Within MACE-MPA-0 (machine-learned potential), a neutral missing Ba atom in double perovskite Ba2LuBiO6 (30-atom cell, chemical potentials of the pure elements) is found to have a defect formation energy of 8.04 eV.

A neutral missing Se atom (next to 3 Ta) in TaWS2Se2 in P3m1 (24-atom cell, chemical potentials of the pure elements) was studied in r2SCAN+rVV10 (remark: doubtful: it includes the strain energy of another functional's geometry), where its defect formation energy equals 2.35 eV.

Within DFT (PBEsol), a neutral missing Pb atom (site 2 of 4) in Pb4Cd2Se3Te3 in Cm (36-atom cell, chemical potentials of the pure elements) is found to have a defect formation energy of 1.49 eV.

Within MACE-MPA-0 (machine-learned potential), a neutral missing Y atom (next to 2 Ge, 1 S and 3 Se) in Y6Ge2Se3S in P-1 (36-atom cell, chemical potentials of the pure elements) is found to have a defect formation energy of 2.80 eV.

Neutral Tl on the Sc site in Sc3TlB (scandium thallium boride) in Pm-3m (35-atom cell, chemical potentials of the pure elements) was studied in r2SCAN meta-GGA, where its defect formation energy equals 1.17 eV.

A neutral Mg-on-In antisite in Mg3RhPt2In3 in P31m (54-atom cell, from the pure elements) was studied in r2SCAN meta-GGA (remark: doubtful: it includes the strain energy of another functional's geometry), where its defect formation energy equals -0.07 eV.

A neutral Ag-on-Pd antisite (site 1 of 3) in Pd3AgSe6 in R3 (40-atom cell, from the pure elements) was studied in HSE06 hybrid DFT (remark: doubtful: it includes the strain energy of another functional's geometry), where its defect formation energy equals 1.36 eV.

A neutral La vacancy (9-fold site) in La8SiSb5 in I-4 (28-atom cell, from the pure elements) was studied in DFT (PBEsol), where its defect formation energy equals 2.00 eV.

Within DFT-LDA, a neutral missing Zr atom in rocksalt zirconium nitride (32-atom simulation cell, N-rich chemical potentials) (remark: doubtful: it includes the strain energy of another functional's geometry) is found to have a defect formation energy of -0.29 eV.

A neutral missing P atom (site 4 of 4) in Ga6P4AsSb in Pm (24-atom cell, chemical potentials of the pure elements) was studied in DFT-LDA (remark: doubtful: it includes the strain energy of another functional's geometry), where its defect formation energy equals 3.02 eV.

A neutral missing Ga atom (site 2 of 2) in CdGa2Se2Te2 in P1 (35-atom cell, chemical potentials of the pure elements) was studied in DFT (PBEsol), where its defect formation energy equals 2.76 eV.

Within r2SCAN+SOC, neutral Ga on the Si site in Sc3NiGa3Si2 (scandium nickel gallium silicide) in P31m (27-atom cell, chemical potentials of the pure elements) (remark: doubtful: it includes the strain energy of another functional's geometry) is found to have a defect formation energy of -0.05 eV.

A neutral Tl self-interstitial in NaTl2MnCl6 (sodium thallium manganese chloride) in I4/m (30-atom cell, chemical potentials of the pure elements) was studied in PET-OMat-S (machine-learned potential), where its defect formation energy equals -0.35 eV.

Within r2SCAN+D3(BJ)-ATM, neutral Ge on the Si site (next to 2 Si and 2 Sn) in ordered Sn0.5Ge0.125Si0.375 in Amm2 (32-atom cell, chemical potentials of the pure elements) is found to have a defect formation energy of -0.11 eV.

Within HSE06 hybrid DFT, neutral N at an interstitial site in Zr5Sb3P in P6_3/mcm (36-atom cell, chemical potentials of the pure elements) (remark: doubtful: it includes the strain energy of another functional's geometry) is found to have a defect formation energy of 0.64 eV.

Within DFT (PBEsol), a neutral Au vacancy (site 2 of 3) in PdAu5In2 in Pbam (32-atom cell, from the pure elements) is found to have a defect formation energy of 0.32 eV.

Within HSE06 hybrid DFT, a neutral S-on-Br antisite in ScBi2S4Br in C2/m (48-atom cell, from the pure elements) is found to have a defect formation energy of 2.36 eV.

A neutral Hf-on-Ti antisite in HfTi2Zn3 in P4/mmm (24-atom cell, from the pure elements) was studied in r2SCAN+SOC, where its defect formation energy equals 0.07 eV.

Within r2SCAN+SOC, neutral Pd on the Zn site (8-fold site) in HfPdZn4 intermetallic in P4/mmm (24-atom cell, chemical potentials of the pure elements) is found to have a defect formation energy of -0.37 eV.

A neutral missing Li atom in NaLiBe2P2 (sodium lithium beryllium phosphide) in P-3m1 (54-atom cell, chemical potentials of the pure elements) was studied in r2SCAN meta-GGA, where its defect formation energy equals 2.58 eV.

Neutral In on the Te site in In2STe2 in Fdd2 (30-atom cell, chemical potentials of the pure elements) was studied in DFT-LDA (remark: doubtful: it includes the strain energy of another functional's geometry), where its defect formation energy equals 1.32 eV.

Within DFT (PBEsol), neutral C at an interstitial site in Mo7Ag intermetallic in P4/mmm (32-atom simulation cell, Mo-rich chemical potentials) is found to have a defect formation energy of 0.83 eV.

A neutral O interstitial in MgCdSTe in I212121 (32-atom cell, from the pure elements) was studied in r2SCAN meta-GGA, where its defect formation energy equals -1.02 eV.

A neutral missing Y atom in Y2IrPt3Al4 intermetallic in P-4m2 (40-atom cell, chemical potentials of the pure elements) was studied in DFT-LDA (remark: doubtful: it includes the strain energy of another functional's geometry), where its defect formation energy equals 4.53 eV.